DFT results

With r2SCAN+rVV10, we obtain for a neutral missing tellurium atom (VTe) in ordered Mg0.8Cd0.2Te in No. 82 a total magnetic moment change ΔM upon vacancy formation of 0.00 Bohr magnetons. Calculations on a neutral missing nitrogen atom (VN) in Sc4ZrN4 in No. 87 with r2SCAN meta-GGA yield a total magnetic moment change ΔM upon vacancy formation of 0.00 Bohr magnetons. With r2SCAN+rVV10, we obtain for a neutral missing tellurium atom (VTe) in AgCd2AlTe4 in No. 121 a total magnetic moment change ΔM upon vacancy formation of 0.00 Bohr magnetons. With r2SCAN meta-GGA, we obtain for a neutral Mn vacancy in Mn4Pt10ZnGe in P2/m a total magnetic moment change ΔM upon vacancy formation of 4.67 Bohr magnetons. Calculations on a neutral O vacancy in Sn3WO6 in C2/c with r2SCAN meta-GGA yield a total magnetic moment change ΔM upon vacancy formation of 0.00 Bohr magnetons. With r2SCAN meta-GGA, we obtain for a neutral missing copper atom (VCu) in Na2Cu2ThS4 in No. 12 a total magnetic moment change ΔM upon vacancy formation of 0.00 Bohr magnetons. With r2SCAN+rVV10, we obtain for a neutral missing selenium atom (VSe) in Ga2TeSe2 in No. 109 a total magnetic moment change ΔM upon vacancy formation of 0.00 Bohr magnetons. Calculations on a neutral S vacancy in Ag2HgSiSe3S in Cm with r2SCAN+rVV10 yield a total magnetic moment change ΔM upon vacancy formation of 0.00 Bohr magnetons. Calculations on a neutral missing tin atom (VSn) in Li2SnSe3 in No. 9 with r2SCAN+rVV10 yield a total magnetic moment change ΔM upon vacancy formation of 0.00 Bohr magnetons. With r2SCAN+rVV10, we obtain for a neutral missing lanthanum atom (VLa) in La2BiTe in No. 141 a total magnetic moment change ΔM upon vacancy formation of 0.00 Bohr magnetons. With r2SCAN meta-GGA, we obtain for a neutral missing gold atom (VAu) in KBaAu2Sb2 in No. 164 a total magnetic moment change ΔM upon vacancy formation of 0.00 Bohr magnetons. With r2SCAN+D4, we obtain for a neutral Te vacancy in Ga2GeTe2 in P3m1 a total magnetic moment change ΔM upon vacancy formation of 0.00 Bohr magnetons. Calculations on a neutral missing aluminum atom (VAl) in Sc3Pt4Al7 in No. 12 with r2SCAN meta-GGA yield a total magnetic moment change ΔM upon vacancy formation of 0.00 Bohr magnetons. With r2SCAN+rVV10, we obtain for a neutral missing cadmium atom (VCd) in ordered Mg0.75Cd0.25Se in No. 121 a total magnetic moment change ΔM upon vacancy formation of 2 Bohr magnetons. Calculations on a neutral missing oxygen atom (VO) in Ag2MgSiO4 in No. 7 with HSE06 hybrid DFT yield a total magnetic moment change ΔM upon vacancy formation of 0.00 Bohr magnetons. Calculations on a neutral missing oxygen atom (VO) in ZnMn3O7 in No. 148 with r2SCAN meta-GGA yield a total magnetic moment change ΔM upon vacancy formation of 2 Bohr magnetons. With r2SCAN meta-GGA, we obtain for a neutral missing oxygen atom (VO) in ilmenite-type magnesium titanate a total magnetic moment change ΔM upon vacancy formation of 0.00 Bohr magnetons. Calculations on a neutral Mn vacancy in MnPd2Cd in I4/mmm with r2SCAN meta-GGA yield a total magnetic moment change ΔM upon vacancy formation of 4.79 Bohr magnetons. Calculations on a neutral Al vacancy in Al5As3Se3 in Cm with r2SCAN meta-GGA yield a total magnetic moment change ΔM upon vacancy formation of 0.00 Bohr magnetons. With r2SCAN+U, we obtain for a neutral missing oxygen atom (VO) in K2Fe4O7 in No. 162 a total magnetic moment change ΔM upon vacancy formation of 0.00 Bohr magnetons. With r2SCAN meta-GGA, we obtain for a neutral missing nitrogen atom (VN) in Ti5C4N in No. 166 a total magnetic moment change ΔM upon vacancy formation of 0.00 Bohr magnetons. With r2SCAN meta-GGA, we obtain for a neutral Cu vacancy in Cu3VSe4 in P-43m a total magnetic moment change ΔM upon vacancy formation of 0.00 Bohr magnetons. With r2SCAN meta-GGA, we obtain for a neutral missing nitrogen atom (VN) in SrWN3 in No. 1 a total magnetic moment change ΔM upon vacancy formation of 1 Bohr magnetons. With r2SCAN+rVV10, we obtain for a neutral missing tellurium atom (VTe) in LaBi3Te6 in No. 11 a total magnetic moment change ΔM upon vacancy formation of 0.00 Bohr magnetons.